compound	symmetry	functional	calculated bandgap energy [eV]
MgCdF₄	Cmc2₁	HSE06	6.05
Ra₂LuSbO₆	Fm3̄m	an optimally tuned hybrid with spin-orbit coupling	5.69
MgTeO₄	P2/c	HSE06	3.79
LiAl₂TaN₄	I4̄	HSE06	4.33
K₃AuPo₂	R3̄c	HSE06	2.23
gallium antimonate	P2₁2₁2	HSE06	3.33
NiCu₅Al₆	P3̄m1	r2SCAN	0.00
CdSn₅Te₆	R3m	r²SCAN+rVV10	0.62